## aqueous species Ru(C5HF6O2)(H2O)4²⁺, octahedral, doublet, ligand bound by 2 carbonyl O; ligand, in any protonation state: hexafluoroacetylacetonate
ωB97M-V/SMD//B3LYP-D4 with no outer waters results
Wiberg bond order from Ru to the ligand's carbonyl O: 0.46
lowest Wiberg index between ruthenium and an aqua ligand: 0.33
highest Wiberg bond index (WBI) between Ru and a coordinated water molecule: 0.41